Simulation summary

Calculations on Ba₄SbI₅ [Immm, no. 71] with HSE06 yield a calculated energy band gap of 2.0 eV.